Calculations on aluminum-doped 4H-SiC with a doping concentration of 10^20.68 cm⁻³, grown at 2200 °C and anion share 1 with HSE06 defect energies in mass action yield a log10 of the free hole concentration p in cm⁻³ of 20.24, a log10 of the compensating charge concentration in cm⁻³ of 19.14, a log₁₀(solubility/cm⁻³) of 20.30 and a supersaturation Δμ of 0.432 eV.